Simulation summary

Formula & System & Functional & Remark & Result \\
\hline
amorphous In-Ga-Zn oxide (In:Ga:Zn = 2:3:1) & Ga atom (bonded to 4 O; 3.73 Å from the defect) at an O vacancy (charge 0; the missing O was bonded to 1 In and 2 Ga; nearest metals Ga at 1.5 Å, In at 1.9 Å, Ga at 2.4 Å, Ga at 3.3 Å and Ga at 3.7 Å) & LAK on r2SCAN geometries & such values missed their lab check; a learned potential made the glass & gallium-71 quadrupolar coupling C_Q 16.6 MHz \\
amorphous Ga-Zn oxide (Ga:Zn = 1:1) & Ga atom (bonded to 4 O at 1.81 to 1.89 Å) (the lower in coupling of 2 such), defect-free, quenched sample 6 & r2SCAN with semicore states & such values missed their lab check; a learned potential made the glass & gallium-71 quadrupolar coupling C_Q -22.9 MHz \\
amorphous In-Ga mixed oxide with a molar In-to-Ga ratio of 1:2 & Ga atom (bonded to 4 O; to 6 O without the defect; 2.44 Å from the defect) at an O vacancy holding one H (charge -1; as H on metal; the missing O was bonded to 3 Ga; nearest metals Ga at 1.9 Å, Ga at 2.1 Å, Ga at 2.4 Å, Ga at 2.7 Å and Ga at 3.4 Å) & LAK on r2SCAN geometries & such values missed their lab check; a learned potential made the glass; it may ionize in a larger cell; metals trap two of the electrons, and in HSE06 such forms are almost never as stable as charge +1 & gallium-71 quadrupolar coupling C_Q 24.0 MHz \\
amorphous In-Ga mixed oxide with a molar In-to-Ga ratio of 1:5 & Ga atom (bonded to 4 O; 3.07 Å from the defect) at interstitial H (charge -1; as H on metal; nearest metals In at 1.7 Å, Ga at 2.3 Å, Ga at 2.7 Å, Ga at 2.9 Å and Ga at 3.0 Å) & r²SCAN & such values missed their lab check; a learned potential made the glass; usually not the lowest form at this charge; includes a lasting rearrangement of the glass & gallium-71 quadrupolar coupling C_Q 21.5 MHz; EFG tensor asymmetry 0.85 \\